We ran r²SCAN on lanthanum hafnium rhodium germanide (La2HfRh4Ge3) (P-4m2) and found that its a is 4.208 Å and its lattice constant c is 10.85 Å.
We ran HSE on a (100)-oriented surface of La-Ni-In compound LaNi9In2 (P4/mbm) (slab thickness = 12.3 Å) (remark: doubtful: it includes the strain energy of another functional's geometry) and found that its γ_surf is 1.30 J/m2.
When ordered Ba0.5Ca0.5B2F8 (C2/m) is calculated with r2SCAN+rVV10, the average distance between Ca and its 6 nearest neighbours is 2.396 Å and the average distance between Ba and its 6 nearest neighbours is 2.654 Å.
We ran HSE on niobium incorporated on the zirconium sublattice (Nb_Zr) in Zr-Au-Zn compound ZrAuZn4 (P6/mmm) (site fraction 1/6) and found that its DOS within ~0.4 eV of E_F is 0.335 states/eV per atom.
When indium incorporated on the zinc sublattice (In_Zn) in strontium silver zinc silicide (SrAgZnSi2) (I-4m2) (site fraction 1/5) is calculated with r²SCAN, the DOS within ~0.4 eV of E_F is 0.206 states/eV per atom.
When a (110)-oriented surface of Ca-Au-Zn compound Ca4AuZn (P4/mmm) (slab thickness = 10.3 Å) is calculated with MACE-MPA-0 (machine-learned potential), the γ_surf is 0.51 J/m2.
When Sn substituting for Mn (4-fold site) in LaMn7O12 (Im-3) (1 in 14) is calculated with HSE (remark: doubtful: it includes the strain energy of another functional's geometry), the substitution energy is 1.63 eV.
We ran r2SCAN+SOC on Hf substituting for Ti in TiTaSn4 (I4/mcm) (1 in 4) (remark: doubtful: it includes the strain energy of another functional's geometry) and found that its substitution energy is 0.05 eV.
We ran optB86b-vdW on the Pt-Zn compound PtZn3 (Pmmn) and found that its DOS within ~0.2 eV of E_F is 0.285 states/eV per atom.
When a neutral Au vacancy (site 2 of 3) in Sr2Au4ZnGe3 (P-4m2) (30-atom cell) is calculated with r2SCAN+D3(BJ)-ATM, the DOS within ~0.4 eV of E_F is 0.405 states/eV per atom.
When ordered Mg0.5Zn0.5Se (Pm) is calculated with r²SCAN, the directionally averaged hole effective mass (harmonic mean) is 0.442 m_0.
We ran HSE on tin incorporated on the gallium sublattice (Sn_Ga) in Ta-Zn-Ga compound TaZn2Ga4 (I4/mmm) (site fraction 1/16) and found that its DOS within ~0.4 eV of E_F is 0.330 states/eV per atom.